Computed values

| crystal | case | functional | remark | Q_Bader of C (ground state) [e] | Bader charge of C with the core hole (hole charge included) [e] | Bader electrons gained by the adsorbate upon core-hole creation (overestimates the charge transfer) |
|---|---|---|---|---|---|---|
| amorphous SiO2 surface with Si-CH3 species at an areal density of 4.1 nm⁻² | C atom (in a molecule with no bond to the surface; bonded to H and 2 N; C-N 1.32 to 1.36 Å) of intact adsorbed 1,2,4-triazole, coverage 0.69 per nm² | r2SCAN on r2SCAN+rVV10 geometries | one small patch, and a learned potential made the glass | 1.07 | -0.21 | 0.10 |